Simulation summary

CaOF in C2/m, monoclinic, Cl-for-O substitution, 1-in-8 replacement by r²SCAN+D4 -> substitutional energy 1.67 eV
Ti2Pd2Sn in R-3m by MACE-MPA-0 (machine-learned potential) -> ΔEf -0.53 eV/atom
Cs2NaAsBr6 in Fm-3m, neutral Br interstitial, 30-atom cell by DFT (PBEsol) -> net magnetic moment of the simulation cell (spin only) 1 μ_B, largest atomic spin magnetic moment 0.425 μ_B
CrO2F2 in P2_1/c, monoclinic, S-for-O substitution (site 1 of 2), 1-in-16 replacement by r²SCAN+rVV10 (remark: doubtful: a label or description may not fit the structure that was computed) -> substitutional energy 2.12 eV
α-MoTe2, Hf-for-Mo substitution, 1-in-8 replacement by rVV10 -> substitutional energy -0.62 eV
GdTaO4 (gadolinium tantalum oxide) in P2/c, monoclinic, Ir-for-Ta substitution, 1-in-4 replacement by DFT (PBEsol) -> calculated widest DOS gap near the Fermi level EF 1.390 eV, calculated electronic gap between occupied and empty levels 0.000 eV
ordered CaZn2Ga1.5Al0.5 in P-4m2, tetragonal by hybrid DFT (HSE06) -> density of electronic states g(E) within roughly 0.4 eV on either side of the Fermi level 0.286 states/eV per atom
Cd4Hg2S5Te in C222, orthorhombic, neutral S antisite on the Hg site, 24-site supercell by DFT (PBEsol) -> calculated widest DOS gap near the Fermi level EF 0.480 eV, calculated electronic gap between occupied and empty levels 0.480 eV